* HfZr3CN3 (space group P3m1): r²SCAN V/N 12 Å3/atom